Mg2CdAs2 (P3m1) / a calculation of effective masses (r²SCAN on HSE06's structure, without spin-orbit coupling) / smallest principal effective mass of holes 0.16 m_e / hole effective mass in the heaviest direction 1.22 m_e / energy separation between the highest and second-highest valence bands at the VBM k-point 0.19 eV / minimum energy separation to the next conduction band for states near the CBM 0.88 eV / closest approach in energy of the top valence band to the next lower band around the VBM 0.09 eV / energy separation between the CBM and the opposite-spin conduction band edge 0.00 eV